Computed values

According to optB88-vdW//rev-vdW-DF2, MoCl2_ads on molybdenum (321) (remark: the same calculation in rev-vdW-DF2 missed its lab check; some starts fell apart, so it may be short-lived) has a formation energy relative to Mo(s), HCl(g) and H2(g) of -4.00 eV.

According to r2SCAN-D4//ωB97X-D3(BJ), the gas-phase abstraction Ni(tmeda)Cl2 + H → Ni(tmeda)Cl + HCl (tmeda: tetramethylethylenediamine) (remark: the same calculation in ωB97M-V missed its lab check on transition metals' reaction enthalpies) has an enthalpy of reaction at 298 K of -61.3 kJ mol⁻¹.

At the RPBE on r2SCAN geometries level, 1/2[1-10](110) slip in titanium carbide (Fm-3m) (remark: not checked against measurements) shows an unstable stacking fault energy γ_usf with relaxation only normal to the slip plane of 2182 mJ/m².

At the ωB97M-V//r2SCAN+rVV10 level, the reaction Y* + 3 HCl(g) + 2 CO(g) → Y vacancy holding 3 H + YCl3(CO)2(g) at a top Y atom (originally bonded to 5 O) on bare bixbyite Y2O3(111) (1.94 nm² cell) (remark: not checked against measurements) shows an overall reaction energy, normalised to the number of atoms removed of -1.18 eV.

At the HSE06 at r2SCAN's lattice level, a pair made of an O interstitial defect and a Se substitutional (O_i–Se_Si) in c-silicon (charge 0, Cs symmetry, local vibrational mode: the 2nd highest of 2, mostly of atoms other than the defect's O) shows a harmonic wavenumber for a supercell of 64 lattice sites with single-k-point sampling of 648 cm⁻¹.

According to r2SCAN+rVV10//rev-vdW-DF2, AlH3(N(CH3)3)* → AlH2(N(CH3)3)* + H* on Al-terminated Al3Ta(110) (remark: this method puts whole depositions too far uphill) has a surface reaction energy ΔE, each adsorbate in its own cell of 0.35 eV.

At the r2SCAN+rVV10 level, an isolated slab of 4 cation layers cleaved from bulk brookite TiO2 parallel to (210) (9.2 x 5.4 x 5.1 Å reference cell for hkl, uncovered surfaces) (remark: not checked against measurements) shows an in-plane surface stress τ in the direction of the 5.12 Å cell vector (positive in tension) of -3.04 N/m, a surface stress τ transverse to the 5.12 Å unit-cell edge (τ > 0 tensile) of 0.06 N/m and an absolute shear surface stress along the 5.12 Å lattice vector of 0.00 N/m.

According to transition-state theory on optB88-vdW//r2SCAN+rVV10, the reaction O-H* + GaMe3 → O-GaMe2* + CH4 (GaMe3 = trimethylgallium) on amorphous HfO2 surface with an OH density of 6.7 nm⁻² (1.19 nm² surface unit cell, gas-phase pressure of 10 Pa) (remark: not checked against measurements; one patch of a glass that a learned potential made) has an Ea for desorption of the gaseous product (Arrhenius, 250 °C) of 0.15 eV and a common logarithm of k_des in s⁻¹ for the volatile product at 250 °C of 11.2.